{"formula": "CuRhScSi2", "sg": "I-4m2, no. 119", "xc": "r2SCAN", "density of states within about 0.2 eV of the Fermi energy [states/eV per atom]": 0.595}
{"formula": "tricopper germanide", "sg": "Pm-3m, no. 221", "xc": "WC", "density of states within about 0.2 eV of the Fermi energy [states/eV per atom]": 0.312, "mean carrier speed at the Fermi energy [10⁵ m/s]": 9.778}
{"formula": "AuB3", "sg": "P-6m2", "case": "on the lattice of IrB3", "xc": "r2SCAN", "density of states within about 0.2 eV of the Fermi energy [states/eV per atom]": 0.053, "direction-averaged ω_p [eV]": 4.277, "ħω_p,ab [eV]": 4.081, "ħω_p,c [eV]": 4.646, "product of resistivity and electron mean free path, averaged over directions [10⁻¹⁶ Ω m²]": 29.33, "basal-plane ρλ [10⁻¹⁶ Ω m²]": 32.38}
{"formula": "Zr2PdNi3In2", "sg": "P-4m2", "xc": "WC", "density of states within about 0.2 eV of the Fermi energy [states/eV per atom]": 0.757}
{"formula": "SSc2Te", "sg": "R-3m, no. 166", "xc": "optB88-vdW", "density of states within about 0.2 eV of the Fermi energy [states/eV per atom]": 0.489, "mean carrier speed at the Fermi energy [10⁵ m/s]": 2.681}
{"formula": "Hf2Se4Te2Zr", "sg": "P3m1, no. 156", "xc": "rev-vdW-DF2", "density of states within about 0.2 eV of the Fermi energy [states/eV per atom]": 0.232}
{"formula": "Ag5Hf", "sg": "P4/mmm, no. 123", "case": "biaxially strained by -1% in the (001) plane", "xc": "r2SCAN+SOC", "density of states within about 0.2 eV of the Fermi energy [states/eV per atom]": 0.507, "energy difference ΔE with respect to the unstrained lattice [meV per atom]": 1.029, "average in-plane stress (tensile positive) [GPa]": -1.026}
{"formula": "delta-tungsten mononitride", "case": "under +2.25% shear between [0001] and [1-100]", "xc": "r2SCAN", "density of states within about 0.2 eV of the Fermi energy [states/eV per atom]": 0.496, "mean carrier speed at the Fermi energy [10⁵ m/s]": 7.257, "energy difference ΔE with respect to the unstrained lattice [meV per atom]": 1.967, "shear component of the stress tensor [GPa]": 2.812}